First-principles data

O/Pt(111) (3 L O2 at 350 K) by PET-MAD (a learned potential) => adsorption energy of the last O atoms -1.37 eV, mean O adsorption energy -1.84 eV